DFT results

Crystal & System & Theory & Remark & Core-level N 1s binding-energy shift (relative to N bonded to 2 C and Ta in gaseous Ta(NtBu)(NEt2)3) [eV] \\
\hline
a-HfO₂ with OH coverage of 6.7 nm⁻² & N atom (in C12H29N3Ta; bonded to 2 C and Ta; one of 2 alike) of the adsorbed product of the step O-H* + Ta(NtBu)(NEt2)3 → O-Ta(NtBu)(NEt2)2* + HNEt2, θ = 0.84 nm⁻² & HSE06 ΔSCF on r2SCAN+rVV10 geometries & not checked against measurements; one small patch, and a learned potential made the glass; the product may have lower forms & -1.02 \\